First-principles data

Formula; Space group; Case; Method; Result; experimental value
tetragonal SbF3; P4212, #90; nonmagnetic calculation; r2SCAN meta-GGA; "density 3.34 g/cm3; cohesion energy 3.71 eV atom⁻¹"; "SbF3 (Ama2): cohesive energy = 3.66 eV per atom (heats of formation); SbF3 (orthorhombic, Ama2): density = 4.379 g/cm³ (294 K)"
monoclinic MnAlB3O7; C2/m, #12; -; r²SCAN+U; "density 3.79 g/cm3; energy relative to the most stable decomposition products 53 meV/atom"; -
tetragonal TiRuO4; I41md, #109; -; r2SCAN meta-GGA; "maximum local magnetic moment 0.96 μB; saturation magnetisation μ_0M_s 0.00 T; absolute DOS spin polarization at EF 0.00 %; energy advantage of parallel spin alignment over the best alternative arrangement -128 meV per magnetic atom"; -
trigonal Ca2FeCu2ZnAs4; P3m1, #156; -; r2SCAN meta-GGA; formation energy -0.6 eV atom⁻¹; -
orthorhombic Mn2C; Pnnm, #58; (210) facet; DFT (PBEsol); vacuum work function 5.0 eV; -
alpha-quartz SiO2; -; -; diffusion Monte Carlo on cohesion (with LDA's fixed nodes); E_coh (DMC) 6.52 eV atom⁻¹; cohesive energy = 6.3861 eV per atom (α-quartz, 0 K)
CuO; C2/c; -; r²SCAN+U; compression modulus 157 GPa; -
monoclinic ZnSnSe2; Pm, #6; -; r²SCAN+rVV10; "density 5.58 g/cm3; energy relative to the most stable decomposition products 39 meV/atom; cohesion energy 3.25 eV atom⁻¹"; -
CsFeO2; I-42d; -; HSE06 hybrid DFT; cell volume per atom 19 Å³/atom; -
Sr3FeN3; P63/m; -; r2SCAN meta-GGA; "density 4.52 g/cm3; cohesion energy 4.29 eV atom⁻¹; electronic DOS g(EF) 0.029 per eV per atom"; -
monoclinic YMnFeO4; P2/m, #10; -; r2SCAN meta-GGA; "maximum local magnetic moment 3.82 μB; saturation magnetisation μ_0M_s 0.00 T; energy advantage of parallel spin alignment over the best alternative arrangement -192 meV per magnetic atom"; -
PoTeSe; P21/m; -; HSE06 with spin-orbit coupling; computed band gap 0.0 eV; -
monoclinic Ca4Lu2Mn3Al9; C2, #5; -; r2SCAN meta-GGA; computed band gap 0.0 eV; -
InNb2N3; P-6m2; no spin; r2SCAN meta-GGA; computed band gap 0.0 eV; -
monoclinic SiPN3; Cc, #9; -; diffusion Monte Carlo on cohesion (with LDA's fixed nodes, against r²SCAN); change in cohesive energy on going from DFT to diffusion QMC 0.04 eV atom⁻¹; -
monoclinic Ni2CoMoO6; C2/m, #12; -; r²SCAN+U; "density 5.59 g/cm3; energy relative to the most stable decomposition products 128 meV/atom"; -
TiSbO2; C2/c; -; r²SCAN+U+rVV10; cell volume per atom 16 Å³/atom; -
triclinic ZnV7O12; P1, #1; -; r²SCAN+U; cell volume per atom 10 Å³/atom; -
CsRbZnSn; Ama2; -; r2SCAN meta-GGA; magnetic moment per atom 0.0 μB/atom; -
orthorhombic BeGe2P2; P222, #16; -; r²SCAN+rVV10; "density 3.91 g/cm3; energy relative to the most stable decomposition products 29 meV/atom; cohesion energy 4.06 eV atom⁻¹"; -
Ti2O3; Pbcn; u: 5.7, double counting: following, bands: r2scan, kelvin: 600; r²SCAN+DMFT at 600 K with U = 5.7 eV, paramagnetic; "DMFT spectral gap in the paramagnetic state 0.0 eV; largest long-time local moment (z component, paramagnetic DMFT) 0.72 μB; largest instantaneous local magnetic moment along one axis from DMFT 1.31 μB"; Ti2O3 (corundum, R-3c): band gap = 0.2 eV (approximate, semiconducting phase below 390 K)
LiNdBe2F8; P21; (110) surface; r2SCAN meta-GGA; γ_surf 0.5 J/m^2; -
Al2RuMoSe6; P-1; no spin; r²SCAN+rVV10; "density 5.45 g/cm3; cohesion energy 4.21 eV atom⁻¹"; -
Co4Sn5; P-4c2; -; r2SCAN meta-GGA; "maximum local magnetic moment 1.43 μB; saturation magnetisation μ_0M_s 0.00 T; absolute DOS spin polarization at EF 30 %"; -